Simulation summary

| Formula | System | Theory | Remark | Result |
|---|---|---|---|---|
| a-Si3N4 with F and NH (rearranged structure) | one impact of a neutral 25 eV Ar atom, incident along the normal, aimed at a point 0.1 Å from the highest Si atom, on a line that passes 0.69 Å from F 0.6 Å above the top and 0.10 Å from Si 0.8 Å below the top, slab at 0 K | r2SCAN molecular dynamics | not checked against measurements; one trajectory, not a mean; a learned potential made the glass | kinetic energy of the reflected Ar 2.84 eV; share of its energy that the reflected Ar keeps 11.4 %; exit angle of the reflected Ar (from the normal) 53 degrees; scattering angle of the reflected Ar (from its incident direction) 127 degrees |
| aqueous [Bi(SO4)(H2O)6]⁺ ion | capped trigonal prismatic, singlet, ligand bound by 1 sulfuryl O; ligand, in any protonation state: sulfate | ωB97M-V/SMD//B3LYP-D4 with 12 explicit outer waters | - | total intrinsic atomic orbital charge on the outer waters 0.36 e |
| ZnO with 50% cation-site Mg doping in the layered-hexagonal (h-BN-type) phase, layers held planar | in-plane lattice fixed to that of wurtzite (0001) at 0% biaxial strain, one Zn24Mg24O48 special quasirandom structure | r2SCAN+rVV10 | - | mean Bader charge of Zn 1.29 e; mean Bader charge of Mg 1.74 e; mean Bader charge of O -1.51 e |
| ZrO2 (polar orthorhombic, Pca2_1) co-doped with Al on 6.25% and Ga on 6.25% of cation sites, with charge-compensating vacancies on 3.12% of the O sublattice | σ = 0, Zr28Al2Ga2O62 SQS (one configuration), monodomain, direction 1 = longest axis, direction 3 = +P defined from the fluorite structure | DFT-HSE06 | not checked against measurements; the polar phase is strongly distorted | piezoelectric constant d33 -1.8 pm/V; piezoelectric constant d31 -2.4 pm/V; piezoelectric constant d32 -2.7 pm/V; piezoelectric constant d15 -4.1 pm/V; piezoelectric constant d24 11.2 pm/V; piezoelectric constant d33,f of a clamped film (along c) -3.22 pm/V |